DFT results

Q: What does r²SCAN+rVV10 with PBEsol's Born charges and ε∞ give for the 8-formula-unit SrTiO3 perovskite supercell with 6 Hf substituted for Ti (single SQS realization, relaxed to zero stress then held at constant strain, P21 symmetry, a ≤ b ≤ c in the pseudocubic frame, monodomain state at 0 K) (remark: this method missed its lab check; the cell is polar, so this may be a frozen ferroelectric's response; omits the quantum motion that keeps real SrTiO3 non-polar)?
A: The ⟨εs⟩ is 37.4, the static relative permittivity along the a axis is 42.4, the static κ along the b axis is 40.0 and the static k value in the c direction is 29.8.

Q: What does DFT (LDA) give for B1 MgO with 2 substitutional Be on the Mg sublattice per 16-formula-unit supercell (one quasi-random cell, (001) film at +1% biaxial strain, space group P1, pseudocubic axes a ≤ b, single domain at 0 K and fixed strain) (remark: the same calculation in r2SCAN+rVV10 missed its lab check; r2SCAN+rVV10 misses the rise in permittivity seen in real (Be,Mg)O films)?
A: The ⟨εs⟩ is 10.1, the static dielectric constant εs normal to the film plane is 8.99, the static relative permittivity along the a axis is 10.3, the static κ along the b axis is 10.9 and the static k value in the c direction is 8.99.

Q: What does r²SCAN-D4//ωB97X-D3(BJ) give for the gas-phase dissociative ionization e⁻ + InCl2(NH2) → InCl2⁺ + NH2 + 2 e⁻ (remark: not checked against measurements)?
A: The 0 K thermochemical threshold energy is 10.93 eV.

Task: estimate the r²SCAN+rVV10 result for the TaN/o-HfO2/TaN stack in short circuit ((001)-oriented Pca2_1 film, Ta-terminated (111) electrodes) (film of 8 cation layers, rocksalt TaN strained to the film lattice, monodomain with sharp interfaces, P relative to cubic fluorite, layers numbered from one interface to the other in the direction of P) (remark: not checked against measurements; an electrode reconstructed).
Answer: out-of-plane polar shift between the cation and anion sublattices at cation layer 2 0.30 Å, out-of-plane polar shift between the cation and anion sublattices at cation layer 3 0.31 Å, out-of-plane polar shift between the cation and anion sublattices at cation layer 4 0.31 Å, out-of-plane polar shift between the cation and anion sublattices at cation layer 5 0.32 Å, out-of-plane polar shift between the cation and anion sublattices at cation layer 6 0.32 Å and out-of-plane polar shift between the cation and anion sublattices at cation layer 7 0.32 Å

Task: estimate the RPBE//rev-vdW-DF2 result for an adsorption layer of NH2 on the (10-11) facet of epsilon-phase TaN with nitrogen termination (simulation cell of 1.12 nm² in the surface plane) (remark: not checked against measurements; lies above a mixture of thinner and denser layers in rev-vdW-DF2).
Answer: mean energy of formation per adsorbate from NH3(g) and H2(g) at 5.4 per nm² -1.04 eV

Task: estimate the rev-vdW-DF2 result for *CHC → *C2 + *H on Al3Ti(110) (Al-terminated) (remark: this method missed its lab check).
Answer: forward activation barrier from the adsorbed reactant 1.13 eV

Task: estimate the r²SCAN on r²SCAN+rVV10 geometries result for a surface O atom (bonded to 3 Hf, and to Mg of the adsorbate; 1.2 Å below the adsorbate-free surface's top heavy atom) beside intact adsorbed MgCp2 on hydroxylated monoclinic HfO2(-111) surface (2.3 terminal OH/nm², 2.3 bridging OH/nm²) (surface concentration Γ = 0.76 nm⁻²) (remark: partly dissociated, with a bond stretched by over 18%).
Answer: net Bader charge of the oxygen atom in the ground state -1.42 e and Bader charge of O with the core hole (hole charge included) -0.86 e

Q: What does DFT (r2SCAN) give for an O atom (bonded to 1 In, 1 Ga and 2 Zn; 3.55 Å from the defect) at an O vacancy (charge +2; the missing O was bonded to 1 In and 3 Zn; nearest metals Zn at 2.2 Å, In at 2.2 Å, Zn at 2.4 Å, Zn at 2.5 Å and Zn at 3.3 Å) in InGaZnO4 (amorphous) (remark: such values missed their lab check; a learned potential made the glass)?
A: The nuclear quadrupole coupling constant C_Q of ¹⁷O is 1.97 MHz and the quadrupolar asymmetry is 0.72.

Q: What does LAK on r²SCAN geometries give for a Zn atom (bonded to 4 O; 3.76 Å from the defect) at an O vacancy holding one H (charge +1; as H on metal; the missing O was bonded to 4 Zn; nearest metals Zn at 1.8 Å, Zn at 1.9 Å, Zn at 1.9 Å, Zn at 2.7 Å and Ga at 3.8 Å) in amorphous Ga-Zn oxide (Ga:Zn = 1:5) (remark: such values missed their lab check; a learned potential made the glass; the sign means little, as η is near 1)?
A: The C_Q (e²qQ/h) of ⁶⁷Zn is -24.7 MHz.

Task: estimate the DFT (LDA) result for tetragonal (P42/nmc) Hf0.5Zr0.5O2 with S on 6.25% of the anion sites (unstressed, disorder represented by a single Hf16Zr16O60S4 quasirandom cell) (remark: the same calculation in r2SCAN+rVV10 missed its lab check; the tetragonal cell is distorted, and is tetragonal only on average).
Answer: mean static dielectric constant at fixed strain 31.6, smallest principal component of the clamped static dielectric tensor 22.1, intermediate principal static κ at fixed strain 35.6 and maximum principal static dielectric constant, strain-clamped 37.2

Task: estimate the rev-vdW-DF2//r²SCAN+rVV10 result for the reaction 1/2 Cl2(g) → Cl(surface) on clean Ir(111) surface after uptake of 11.8 Cl atoms/nm² (lateral cell area of 0.76 nm²) (remark: r2SCAN+rVV10 missed its lab check; a rebuilt layer, which a real surface needn't reach).
Answer: average reaction energy from zero to this coverage -1.30 eV and mean ΔE_rxn from 7.9 nm⁻² up to this coverage -0.66 eV

Task: estimate the scalar-relativistic r²SCAN result for an isolated system of one neutral strontium atom and one neutral thallium atom (lowest-energy state found, zero impact parameter, as a function of c.m. collision energy) (remark: not checked against measurements).
Answer: r_min at 300 eV 0.980 Å, r_min at 1000 eV 0.729 Å and r_min at 3000 eV 0.529 Å

Q: What does r²SCAN with HSE06 band edges give for an interstitial vanadium atom in c-silicon (remark: a lower state may be missing; such peaks were too low in GaN)?
A: The vertical emission energy for radiative electron capture by the +2 state is 0.68 eV.

Q: What does r²SCAN+rVV10 give for Nb-doped t-Hf0.5Zr0.5O2 (P42/nmc) with 12.5% of cation sites substituted and 3.12% of cation sites vacant for charge compensation (unstressed, disorder represented by a single Zr14Hf13Nb4O64 quasirandom cell) (remark: not checked against measurements; the tetragonal cell is distorted, and is tetragonal only on average)?
A: The theoretical band-gap energy (counting any defect levels) is 3.56 eV.

Q: What does RPBE//rev-vdW-DF2 give for the reaction MoCp(CO)2(NO)(g) + 4/9 (CH3)2NNH2(g) → Mo(s) + 5/6 CpH(g) + 4/9 CH3NCH2(g) + 3/2 CO2(g) + 4/3 HCN(g) + 1/18 N2(g) (remark: this method missed its lab check, putting depositions too far uphill)?
A: The ZPE-uncorrected reaction energy (electronic energies only) is 0.05 eV, the ΔG at 200 °C with each gas at 1 bar is -1.99 eV, the ΔG at 300 °C with each gas at 1 bar is -2.37 eV and the ΔG at 400 °C with each gas at 1 bar is -2.76 eV.

Task: estimate the RPBE//r²SCAN+rVV10 result for the reaction PH3(g) → PH2* + H* (dissociative adsorption; PH2 goes to the Al atom and H to the As atom) at two bonded surface atoms (bare Al and bare As) on AlAs(110) surface without adsorbates (1.36 nm² slab cell) (remark: not checked against measurements).
Answer: adsorption energy before reaction, E(adsorbed) − E(separated) -0.44 eV and reaction energy from separated reactants to product -0.13 eV

Q: What does r²SCAN-D4/SMD//B3LYP-D4 give for Si–N bond cleavage by aqueous NH2O⁻ in the silicon nitride cluster model Si(NHSiH3)3-NH2 (microsolvated by 3 extra waters, 1 mol/L etchant, associative route) (remark: this method missed its lab check)?
A: The G(reactant complex) − G(separated reactants) at 25 °C is 11.4 kJ mol⁻¹, the ΔG_TS1 relative to the sum of the isolated reactants (Si–O bond making, T = 25 °C) is 57.4 kJ mol⁻¹, the G(first intermediate, adduct) − G(separated reactants) at 25 °C is 41.5 kJ mol⁻¹, the TS2 free energy referenced to the free reactants (H-transfer step, T = 25 °C) is 39.9 kJ mol⁻¹, the second-intermediate free energy referenced to the free reactants (adduct, 25 °C) is 34.0 kJ mol⁻¹ and the ΔG‡ for Si-O bond formation via TS3 measured from the separated reactants at 25 °C is 63.2 kJ mol⁻¹.

Q: What does r²SCAN+rVV10 give for an isolated slab of 4 cation layers cleaved from bulk rutile TiO2 (P42/mnm) along the (101) plane (uncovered surfaces) (remark: not checked against measurements)?
A: The interlayer spacing between cation layers 1 and 2 (numbered from the surface, averaged over both faces) is 2.339 Å and the interlayer spacing between cation layers 2 and 3 (numbered from the surface, averaged over both faces) is 2.594 Å.

Q: What does r²SCAN+rVV10 give for a freestanding (100)-oriented tetragonal Hf0.5Zr0.5O2 (P42/nmc) thin film with a thickness of 8 cation layers (layered order with alternate Hf and Zr planes, 3.6 × 3.6 × 5.2 Å reference cell for indices, 2×1 in-plane repeat, no surface passivation) (remark: not checked against measurements; it may have no barrier to the lower form; only metastable)?
A: The surface energy per unit area (mean of both faces) is 1.96 J m-2, the ΔE_tot w.r.t. the bulk P21/c phase is 661.7 meV per cation, the ΔE above the lowest-energy configuration found for the same film is 103 meV per cation and the absolute value of the vacuum-level discontinuity across the film is 1.50 eV.

Q: What does DFT (r2SCAN) give for 3C-SiC (F-43m) with P on 3.7% of the Si sites (1.8×10²¹ cm⁻³) (periodic array of neutral dopants, at the undoped r2SCAN lattice, no spin-orbit coupling) (remark: not checked against measurements)?
A: The theoretical band gap of the pristine host is 1.720 eV.

Q: What does scalar-relativistic r²SCAN give for an isolated system of one neutral zirconium atom and one neutral iodine atom (different orbitals for different spins, lowest state found)?
A: The 2M_S at R = 1.4 Å is 3, the 2M_S at R = 1.5 Å is 3, the 2M_S at R = 1.6 Å is 3 and the 2M_S at R = 2.4 Å is 3.

Q: What does scalar-relativistic LDA give for an isolated system of one neutral sulfur atom and one neutral cobalt atom (different orbitals for different spins, lowest state found) (remark: unlike r2SCAN's)?
A: The 2M_S at R = 1.2 Å is 1, the 2M_S at R = 1.3 Å is 1 and the 2M_S at R = 1.4 Å is 1.

Q: What does ωB97X-D3(BJ) give for gaseous MoHF5⁻ (doublet, anion of: pentafluorohydridomolybdenum)?
A: The Hirshfeld atomic charge of Mo is 0.76 e, the Hirshfeld atomic charge of H is -0.16 e, the least positive fluorine partial atomic charge (Hirshfeld) is -0.36 e, the Hirshfeld charge of the most positive fluorine atom is -0.28 e, the Hirshfeld spin population on the Mo atom is 0.83 and the Hirshfeld spin population on the H atom is 0.00.

Q: What does PBE0-D3(BJ)//ωB97X-D3(BJ) give for the gas-phase dissociative electron attachment e⁻ + RuCpEt(CO) → RuCp(CO) + C2H5⁻ (remark: not checked against measurements)?
A: The 0 K thermochemical threshold energy is 3.31 eV.